First-principles data

With r2SCAN, we obtain for Ti4Co7Si4 (space group P42/nmc) a cell volume per atom of 12.1 Å^3/atom.
With r²SCAN with independent particles and HSE06's gap, at long wavelengths, we obtain for Mg7RuMo16O56 (space group P1) (gap: HSE06, wavelength: 589, thickness: 500) an index of refraction n(λ → ∞) at the independent-particle level of 1.97 and an independent-particle birefringence Δn in the long-wavelength limit of 0.084.